First-principles data

gaseous Ni(CH2CHCH2)Cl / ωB97M-V//ωB97X-D3(BJ) / ground-state spin multiplicity 1
gaseous Cr(hfac)3, hfac: hexafluoroacetylacetonato / ωB97M-V//PBE0-D3(BJ) / ground-state spin multiplicity 4
gaseous MoO(Me-amd)⁺, cation of: (N,N'-dimethylacetamidinato)oxomolybdenum / ωB97M-V//ωB97X-D3(BJ) / ground-state spin multiplicity 1
gaseous PCl4 / ωB97M-V//PBE0-D3(BJ) / ground-state spin multiplicity 2